First-principles data

## CdF6Pt in R-3, neutral Pt self-interstitial, 32-atom simulation cell
HSE03 results
calculated widest gap near the Fermi level: 2.353 eV
calculated gap between filled and empty levels: 2.353 eV

## InN4ScY2(100) in I-4m2, film 4.8 angstroms in thickness
PBE results
calculated smallest direct gap: 1.010 eV

## Ge2O6Sn in C2
PBEsol results
remark: doubtful
hole mass (harmonic mean over directions): 5.186 m_e

## Al2NiPt(110) in P4/mmm, film 4.2 angstroms in thickness
PBEsol results
work function: 4.96 eV

## GeSi(11-20) in R3m, H-terminated 6.0 Å slab
PBE results
distance between the film's outermost nuclei other than H: 3.975 Å
shortest distance between two atoms other than H: 2.361 Å

## BiGe2S5Sb in Cm
r²SCAN results
electron effective mass: 0.27 m_e

## GaInSSe in P3m1, As at the S position (next to 3 In), site fraction 1/8
PBE+D3(BJ) results
substitution energy: 2.07 eV

## GaInS3 in C2/m
LDA results
remark: doubtful: it includes the strain energy of another functional's geometry
formation energy: -0.73 eV/atom

## CN2Ti2V(11-20) in P3m1, film 7.4 angstroms in thickness
SevenNet-l3i5 (machine-learned potential) results
surface energy: 2.50 J/m2

## marcasite-type RuSb2, Fe at the Ru position, 12.5% Fe-doped, under -2.4% (001) epitaxial strain
PBEsol results
net spin moment of the cell: 0.074 μB
largest spin moment on one atom: 0.121 μB

## AsPTa2(11-20) in P-6m2, film 6.6 angstroms in thickness
revPBE results
remark: doubtful: it includes the strain energy of another functional's geometry
surface energy: 2.16 J/m2

## ThCr2Si2-type Co2P2Sr in I4/mmm
PBE results
density of states within about 0.2 eV of the Fermi level: 0.691 states/eV per atom
spin polarisation near the Fermi level: 31.65 %
largest spin moment on one atom: 0.329 μB